Computed values

[r²SCAN] Sr2Au3Sn in Imm2: mean atomic volume = 27.8 Å3/atom